a free-standing (112) film of 8 cation layers cut from tetragonal (P42/nmc) ZrO2 (indexed on a 3.6 × 3.6 × 5.2 Å cell, with 1 × (3 O replaced by 2 N) on each face per 37 Å² cell) was studied in HSE06 on r2SCAN+rVV10 geometries (remark: not checked against measurements; it may have no barrier to the lower form; only metastable; the k-mesh can miss a band edge), where its electron affinity (E<sub>vac</sub> − bulk E<sub>C</sub>), higher-E<sub>vac</sub> face equals 1.03 eV and its χ (bulk CBM, lower-E<sub>vac</sub> side) equals 0.84 eV.
Within one-shot HSE06 on r2SCAN+rVV10 orbitals and geometries, a vacuum-separated Hf<sub>0.5</sub>Zr<sub>0.5</sub>O<sub>2</sub> (112) slab containing 8 cation planes and constructed from the tetragonal structure (space group P42/nmc) (indexed on a 3.6 × 3.6 × 5.2 Å cell, Hf and Zr in alternate planes, at -1.5% biaxial strain, bare) (remark: not checked against measurements; the k-mesh can miss a band edge) is found to have an electron affinity (E<sub>vac</sub> − bulk E<sub>C</sub>), higher-E<sub>vac</sub> face of 1.91 eV and a χ (bulk CBM, lower-E<sub>vac</sub> side) of 1.85 eV.